DFT results

hybrid DFT (HSE06) predicts that interstitial C near the interface of SiO2 on 4H-SiC(1-100) (1.2 Å into the amorphous SiO2 from interface 2, bonded to 1 C + 3 Si at charge +2, bonded to 4 Si at charge -2) (remark: one site in one model; one charge is only metastable; includes a wider rearrangement of the stack; the defect moves or rebonds away from this site; this method missed its lab check; includes rebonding) has a vertical transition level for charge -2 to -1 above the VBM of 4H-SiC of 1.98 eV, a reorganisation energy released in charge state -1 after vertical charge transition from -2 of 1.19 eV and a 1D configuration coordinate offset ΔQ, charge states -1/-2 of 4.8 amu^½ Å.